Q: What does PBE0 give for monoclinic Cs2CdSnTeSe3 in Cm, no. 8?
A: The calculated band gap is 3.16 eV.

Task: estimate the r2SCAN meta-GGA result for tetragonal Zr2NbSi2 in P4/mbm, no. 127 (uniaxial strain ε = -2.4% along [110]).
Answer: calculated band gap 0.00 eV

Q: What does SCAN0 give for rhombohedral ordered Hg0.5Zn0.5Se in R3m, no. 160?
A: The calculated band gap is 1.51 eV.

Q: What does evGW0@r2SCAN give for Sr2CrTaO6 in I4/m (remark: not the ground state)?
A: The calculated band gap is 3.61 eV.

Task: estimate the r2SCAN meta-GGA result for a 2D sheet of VPtSe2Te2 (in the unit cell of TaPtSe2Te2).
Answer: calculated band gap 0.00 eV

Task: estimate the mBJ result for tetragonal PbSrTi2O6 in P4/mmm, no. 123 (P = 4 GPa).
Answer: calculated band gap 2.60 eV
In the lab, Pb0.5Sr0.5TiO3 (alloy) shows an optical gap of 3.55 eV (film).

Task: estimate the r2SCAN meta-GGA result for Fe6CoNi5 in P2/m (at 3 GPa).
Answer: calculated band gap 0.00 eV

Task: estimate the HSE06 hybrid DFT result for tetragonal Rb2GeClBr5 in I4mm, no. 107.
Answer: calculated band gap 2.13 eV

Q: What does r2SCAN meta-GGA give for orthorhombic aluminum monoxide in Imm2, no. 44?
A: The calculated band gap is 2.53 eV.

Task: estimate the HSE06+D3(BJ) result for orthorhombic Au2GeSe3 in Cmc21, no. 36.
Answer: calculated band gap 1.53 eV

Q: What does HSE06 hybrid DFT give for Rb2Al2BiAsH2 in Pm?
A: The calculated band gap is 1.87 eV.

Task: estimate the DFT-LDA result for hexagonal TaHg3 in P-6m2, no. 187.
Answer: calculated band gap 0.00 eV